Calculations on an O atom (bonded to 1 In, 1 Ga and 1 Zn; 1.59 Å from the defect) at an O vacancy holding two H (charge +2; as one H on metal and a hydroxyl; the missing O was bonded to 2 In, 1 Ga and 1 Zn; nearest metals Ga at 2.0 Å, In at 2.2 Å, Zn at 2.5 Å, In at 2.5 Å and Zn at 3.2 Å) in non-crystalline InGaZnO₄ with LAK on r²SCAN geometries (remark: such values missed their lab check; a learned potential made the glass; the sign means little, as η is near 1) yield a ¹⁷O quadrupole coupling C_Q (eQV_zz/h) of -3.44 MHz.